Simulation summary

When a Cl atom (bonded to Hf; accepting an H bond from O) of intact adsorbed HfCp2Cl2 on hydroxylated m-HfO2(-111) slab with 2.3 singly coordinated and 2.3 bridge-bonded OH groups per nm² of surface (coverage 0.76 per nm²) is calculated with r2SCAN+rVV10, the r(Cl-Hf) is 2.58 Å, the H···A contact length of the accepted hydrogen bond (D = O) is 2.24 Å and the vertical position with respect to the top non-H surface atom prior to adsorption is 2.2 Å.